ωB97M-V//ωB97X-D3(BJ) predicts that the gas-phase Br-loss channel [FeBr$_{2}$(CO)$_{4}$]⁺ → [FeBr(CO)$_{4}$]⁺ + Br (remark: not checked against measurements; a ground state's spin is unsure) has a ΔE$_{diss}$(0 K) of 1.42 eV.

ωB97M-V//ωB97X-D3(BJ) gives the gas-phase dissociation SiH(NMe2)3⁺ → Si(NMe2)3 + H⁺ (remark: not checked against measurements) a ΔE$_{diss}$(0 K) of 10.08 eV.

ωB97M-V//ωB97X-D3(BJ) predicts that the breakup of the free PCl$_{2}$(NCO)⁻ ion into separated PCl$_{2}$ and NCO⁻ fragments (remark: not checked against measurements) has a ΔE$_{diss}$(0 K) of 1.49 eV.

ωB97M-V//ωB97X-D3(BJ) gives the gas-phase dissociation SnMe2(OH)2⁻ → SnMe(OH)2⁻ + CH3 (remark: not checked against measurements) a ΔE$_{diss}$(0 K) of 0.63 eV.

ωB97M-V//ωB97X-D3(BJ) gives the unimolecular decomposition SrCl$_{2}$⁻ → Cl + SrCl⁻ in vacuum (remark: not checked against measurements) a ΔE$_{diss}$(0 K) of 4.76 eV.

ωB97M-V//ωB97X-D3(BJ) predicts that the gas-phase Cl-loss channel [SiClBr$_{2}$I]⁺ → [SiBr$_{2}$I]⁺ + Cl (remark: not checked against measurements) has a ΔE$_{diss}$(0 K) of 2.19 eV.

ωB97M-V//ωB97X-D3(BJ) predicts that the gas-phase dissociation SiF3(acac)⁺ (rearranged) → SiF3 + acac⁺ (rearranged) (acac: acetylacetonato) (remark: not checked against measurements) has a ΔE$_{diss}$(0 K) of 3.73 eV.

ωB97M-V//ωB97X-D3(BJ) predicts that the gas-phase dissociation of the loosely bound CHF$_{2}$I⁻ complex into CF$_{2}$I⁻ and H (remark: not checked against measurements) has a ΔE$_{diss}$(0 K) of 2.78 eV.

ωB97M-V//ωB97X-D3(BJ) predicts that the gas-phase dissociation SnCpMe3⁻ (rearranged) → SnCpMe2⁻ (rearranged) + CH3 (remark: not checked against measurements) has a ΔE$_{diss}$(0 K) of 0.85 eV.

ωB97M-V//ωB97X-D3(BJ) predicts that the gas-phase dissociation EtPO3H2⁺ → CH3CHP(O)(OH)2⁺ (rearranged) + H (parent molecule: ethylphosphonic acid) (remark: not checked against measurements) has a ΔE$_{diss}$(0 K) of 0.49 eV.

ωB97M-V//ωB97X-D3(BJ) predicts that the gas-phase dissociation Mo(CO)5(N2)⁺ → Mo(CO)5⁺ + N2 (remark: not checked against measurements; far from the other functionals) has a ΔE$_{diss}$(0 K) of 0.89 eV.

ωB97M-V//ωB97X-D3(BJ) gives the gas-phase dissociation SiH(NHtBu)2⁻ → Si(NHtBu)2 + H⁻ (remark: not checked against measurements) a ΔE$_{diss}$(0 K) of 1.93 eV.

ωB97M-V//ωB97X-D3(BJ) gives the gas-phase dissociation Ta(NEt2)2⁻ → Ta(NEt2) + NEt2⁻ (remark: not checked against measurements; a ground state's spin is unsure) a ΔE$_{diss}$(0 K) of 3.36 eV.

ωB97M-V//ωB97X-D3(BJ) predicts that the gas-phase dissociation Al(allyl)Me2⁺ → AlMe2⁺ + allyl (remark: not checked against measurements) has a ΔE$_{diss}$(0 K) of 1.26 eV.

ωB97M-V//ωB97X-D3(BJ) gives the gas-phase dissociation HNEt2⁺ → CH3CH2NHCH2 + CH3⁺ (parent molecule: diethylamine) (remark: not checked against measurements) a ΔE$_{diss}$(0 K) of 5.24 eV.

ωB97M-V//ωB97X-D3(BJ) gives the gas-phase dissociation TiCl2(NH2)2⁻ → TiCl2(NH2)⁻ + NH2 (remark: not checked against measurements; unsure, as CCSD(T) disagrees) a ΔE$_{diss}$(0 K) of 3.71 eV.

ωB97M-V//ωB97X-D3(BJ) gives the gas-phase dissociation FeCl2⁻ → FeCl⁻ + Cl (remark: not checked against measurements) a ΔE$_{diss}$(0 K) of 5.18 eV.

ωB97M-V//ωB97X-D3(BJ) predicts that the gas-phase Cl-loss channel [TaF$_{3}$Cl$_{2}$]⁺ → [TaF$_{3}$Cl]⁺ + Cl (remark: not checked against measurements) has a ΔE$_{diss}$(0 K) of 0.70 eV.

ωB97M-V//ωB97X-D3(BJ) predicts that the gas-phase dissociation InMe2Et⁻ → InMeEt⁻ + CH3 (remark: not checked against measurements) has a ΔE$_{diss}$(0 K) of 1.71 eV.

ωB97M-V//ωB97X-D3(BJ) predicts that the gas-phase dissociation Ir(C5Me5)(CO)⁺ → Ir(C5Me5) + CO⁺ (remark: not checked against measurements; a ground state's spin is unsure) has a ΔE$_{diss}$(0 K) of 10.88 eV.

ωB97M-V//ωB97X-D3(BJ) predicts that the gas-phase dissociation toluene⁺ → CH2Ph⁺ + H (remark: not checked against measurements) has a ΔE$_{diss}$(0 K) of 2.37 eV.

ωB97M-V//ωB97X-D3(BJ) gives the gas-phase dissociation SnF(OH)2⁻ → SnF(OH)⁻ + OH (remark: not checked against measurements) a ΔE$_{diss}$(0 K) of 4.23 eV.

ωB97M-V//ωB97X-D3(BJ) gives the gas-phase dissociation Hf(OtBu)4⁺ → Hf(OtBu)3 + OtBu⁺ (rearranged) (remark: not checked against measurements) a ΔE$_{diss}$(0 K) of 2.57 eV.

ωB97M-V//ωB97X-D3(BJ) gives the gas-phase dissociation Fe(chd)(CO)2⁺ → Fe(CO)2⁺ + chd (chd: 1,3-cyclohexadiene) (remark: not checked against measurements) a ΔE$_{diss}$(0 K) of 1.93 eV.